DFT results

Compound & Case & Theory & Remark & Result \\
\hline
m-hafnium(IV) oxide & O self-interstitial, net spin 1 μB at charge -1 and 0 μB at charge -2 & r2SCAN meta-GGA & one charge is never the lowest (negative U); this method missed its lab check & charge-state transition level (1-/2-) referenced to the VBM 1.39 eV; charge-state transition level (1-/2-) under the CBM 3.19 eV \\
amorphous SiO2 with 4.1 Si-CH3 per nm² & etch step (*O)3Si(CH3) + HF(g) → (*O)3SiF + CH4(g) (HF replacing CH3), at a site where one Si atom starts bonded to O at 1.62, O at 1.64, O at 1.67, C at 1.85 Å, 1.45 nm² cell & rev-vdW-DF2//r2SCAN+rVV10 & r2SCAN+rVV10 missed its lab check on barriers; may include the release of crowding strain; one patch of a glass that a learned potential made; one site of one small amorphous model & activation barrier relative to the adsorbed state 1.77 eV; transition-state energy relative to the separated reactants 1.37 eV; ETS − E_products(ads) 3.15 eV \\
self-trapped holes (a peroxide at charge +2) in amorphous InGaZnO4 (cooled at 3 K/ps) & on atoms within a few Å of an O site at the top of the valence band, originally bonded to Ga at 1.86 Å, Zn at 1.88 Å, In at 2.10 Å, Zn at 2.15 Å, Fermi level at the conduction band minimum, against the perfect film & DD-PBE0 & a learned potential made the glass; not checked against measurements, and a related check on crystals missed; one site in one model & formation energy of the defect in the +2 charge state 3.93 eV \\
clean (110) surface of molybdenum & reaction [C2H5O]* + Hf(NMe2)4 → NMe2* + [C2H5O]Hf(NMe2)3 (Hf(NMe2)4 = tetrakis(dimethylamido)hafnium) at a full inhibitor layer of ethanol (bound by EtOH → C2H5O* + ½ H2; 5.9 per nm²), less one molecule per cell,, 1.54 nm² cell, gas at 10 Pa & transition-state theory on r2SCAN+rVV10 & not checked against measurements; from a constrained structure, not a true saddle; the reference layer relaxed to a lower form; the top may be a constrained point on the way into the layer; with estimated vibrations & base-10 logarithm of the Arrhenius A factor for reaction from the adsorbed precursor state in s⁻¹ at 250 °C 9.1; log10 of the first-order rate constant for reaction of the adsorbed species, in s⁻¹, at 250 °C -12.7 \\
β-phase Si3N4(0001) with surface group densities of 6.0 nm⁻² (NH2) and 6.0 nm⁻² (NH) & reaction N-H* + Zr(NEtMe)4 → N-Zr(NEtMe)3* + HNEtMe (first ligand exchange), 1.50 nm² cell & r2SCAN+rVV10 & - & ZPE correction to the activation barrier, relative to the adsorbed state -0.10 eV; ZPE contribution to the saddle-point energy relative to the separated reactants -0.08 eV; zero-point vibrational energy (ZPVE) correction to the adsorption energy of the reactant before it reacts 0.02 eV; zero-point vibrational energy (ZPVE) correction to the reaction energy between separated reactants and separated products 0.01 eV \\
pristine (0001) facet of Ru & ordered monolayer of the carboxylic acid C5H10O2 (R-COOH → RCOO* + ½ H2, R = butyl) & rev-vdW-DF2 & not checked against measurements; a small difference, which magnifies errors & incremental reaction energy per added molecule (3.97 → 4.54 nm⁻², negative if exothermic) -2.7 eV; incremental reaction energy per added molecule (4.54 → 5.29 nm⁻², negative if exothermic) -0.6 eV \\
aqueous cleavage of the Si-O bond of Si(CH3)2-O in the ring Si(CH3)2O(SiH2O)2 (a cluster model of a low-k organosilicate) by water (helped by H3PO4) & 3 further explicit waters, etchant at 1 mol/L, direct path with no adduct & ωB97M-V/C-PCM//B3LYP-D4 & this method missed its lab check & free energy of activation ΔG_act (25 °C, max. rise from reactants or any prior minimum) 99.1 kJ/mol; log₁₀(k_TST/s⁻¹) per bond (25 °C, [etchant] = 1 M) -4.6 \\
Ru(EtCp) adsorbed on Al-terminated RuAl(100) & - & rev-vdW-DF2 & - & Bader charge on the adsorbate (net) -1.84 e; adsorbate-induced work function change, one adsorbate per 1.07 nm² 0.10 eV; largest harmonic frequency of the adsorbed species 3145 cm^-1 \\
water-induced Si–H scission in Si(OH)F2-H under aqueous conditions & 3 further explicit waters, in pure water, associative path & PBE0-D3(BJ)/SMD//B3LYP-D4 & this method missed its lab check; the change with temperature is unreliable & lg(k/s⁻¹) per bond from Eyring theory in pure H2O at 80 °C 1.6; lg(k/s⁻¹) per bond from Eyring theory in pure H2O at 160 °C 2.4 \\
single Al atom on freestanding graphene with a divacancy whose 4 edge carbons each bind a single H & - & rev-vdW-DF2 on r2SCAN+rVV10 geometries & not checked against measurements & penetration barrier through the sheet from the landing site 1.74 eV \\
elemental silicon & Te at a substitutional site complexed with an interstitial N atom, charge +1, Cs symmetry, atom: the defect's N, with 3 Si as neighbours & r2SCAN meta-GGA & - & highest single-atom vibrational wavenumber with all other atoms frozen 946 cm^-1; middle principal Einstein frequency of the atom with the rest of the lattice held fixed 577 cm^-1; single-atom vibrational frequency in the softest direction with all other atoms frozen 248 cm^-1 \\
H3PO4-induced splitting of Si(OH)2F-OSi(OH)3 (SiO2 model cluster) at its Si–O bond with H3O⁺ as co-reactant under aqueous conditions & 3 further explicit waters, etchant at 1 mol/L, its parts already together, associative path & ωB97M-V/C-PCM//B3LYP-D4 & this method missed its lab check & free energy of activation ΔG_act (25 °C, max. rise from reactants or any prior minimum) 62.4 kJ/mol; common logarithm of the transition-state theory (TST) rate per bond per second with 1 molar pre-associated etchant at 25 °C 1.9 \\